Computed values

revPBE predicts that a free-standing 2D crystal of Hf3ZrS8 [P-3m1] (layer count 2) has an EA of 5.16 eV.

PBEsol gives Li9Bi2Sb(001) [Immm] (d_slab = 14.0 Å) an EA of 3.10 eV.

HSE06@PBE predicts that Mg3ZnCd2Te6(010) [Cm] (d_slab = 20.4 Å) has an EA of 3.56 eV.

Experimentally, the (110) surface of GaSb (F-43m) has an electron affinity of 4.06 eV (single crystal, (110) face, photoelectric threshold minus gap). PBEsol gives zinc-blende GaSb(110) (d_slab = 8.8 Å) an EA of 3.89 eV.

In experiments on SnO2 (P42/mnm), the electron affinity is 4.8 eV. r2SCAN+rVV10 predicts that the (001) facet of cassiterite (SnO2) (d_slab = 4.9 Å) has an EA of 5.75 eV.

LDA predicts that Ga4AlSb5(100) [Imm2] (d_slab = 6.6 Å) has an EA of 4.75 eV.

In experiments on SnO (P4/nmm), the electron affinity is 3.8 eV (printed film about 4 nm thick, UPS). HSE06@PBE predicts that a free-standing 2D crystal of SnO [Pmn2_1] (layer count 2) has an EA of 2.96 eV.

Experiment gives AlAs (F-43m) an electron affinity of 3.5 eV (300 K). HSE06@PBE gives the (10-10) surface of wurtzite AlAs [P63mc] (6.9 Å film) an EA of 3.52 eV.

r2SCAN+D3(BJ) gives the (0001) surface of lonsdaleite (C) [P63/mmc] (6.2 Å film, hydrogen-capped) an EA of 0.57 eV.

PBEsol+D3 predicts that a free-standing 2D crystal of Janus SnSSe (layer count 2) (remark: doubtful) has an EA of 5.06 eV.

PBE predicts that InGaN2(100) [Pmn2_1] (d_slab = 10.2 Å) has an EA of 4.69 eV.

Experiment gives MoS2 (P63/mmc) an electron affinity of 4 eV. HSE06@PBE gives a sheet of 3R-MoS2 [R3m] (2 layers) (remark: doubtful) an EA of 3.85 eV.

r2SCAN gives Rb2PdC2(11-20) [P-3m1] (d_slab = 10.7 Å) an EA of 0.95 eV.

When InAs (F-43m) is measured, the electron affinity is 4.9 eV (300 K). HSE03 gives InAs(001) [Pa-3] (d_slab = 11.3 Å) an EA of 4.29 eV.

HSE06@PBE predicts that SiSn(0001) [P6_3/mmc] (d_slab = 13.8 Å, hydrogen termination) has an EA of 3.77 eV.

PBE predicts that HfSnS4(110) [Imma] (d_slab = 5.1 Å) has an EA of 4.82 eV.

HSE06 predicts that a free-standing 2D crystal of WMoTe4 [Cm] (thickness 1 layer) has an EA of 3.44 eV.

HSE06 predicts that CdZnS2(10-10) [P6_3mc] (d_slab = 10.4 Å) has an EA of 4.04 eV.

r2SCAN+D3(BJ) predicts that a free-standing 2D crystal of NbOI2 [C2] (layer count 2) has an EA of 4.36 eV.

PBEsol gives ScInAlN3(11-20) [P3m1] (d_slab = 7.8 Å) an EA of 3.76 eV.

PBE gives V_Te^{0} in a sheet of GaGeTe (periodic cell with 24 atoms) (remark: doubtful) an EA of 4.40 eV.

In experiments on TiO2 (phase not stated), the electron affinity is 4.1 eV. LDA predicts that the (100) surface of TiO2(B) [C2/m] (5.9 Å film) has an EA of 5.03 eV.

LDA+SOC gives a free-standing 2D crystal of Ge2SeTe [P2_1/m] (thickness 1 layer) an EA of 3.95 eV.

PBE+D4 gives NiAs-type MgTe(10-10) (d_slab = 7.2 Å) an EA of 4.05 eV.

PBE predicts that BaSrF4(100) [P4/nmm] (d_slab = 8.4 Å) has an EA of 0.84 eV.

LDA gives CaMoO4(001) [I4_1/a] (d_slab = 8.3 Å) an EA of 4.30 eV.

PW91 predicts that InGaBP3(11-20) [P3m1] (d_slab = 7.5 Å) has an EA of 4.12 eV.

WC predicts that Al5PAs4(11-20) [R3m] (d_slab = 8.0 Å) has an EA of 4.29 eV.

RPBE predicts that Cu2NI(100) [C2] (d_slab = 4.7 Å) has an EA of 5.10 eV.

revPBE+D3(BJ) predicts that AlGa5P6(010) [Cm] (d_slab = 11.7 Å) has an EA of 4.13 eV.

PBE gives a free-standing 2D crystal of Ge4Te3Se an EA of 3.44 eV.

HSE06 gives InAlN2(110) [I-42d] (d_slab = 8.3 Å) an EA of 3.92 eV.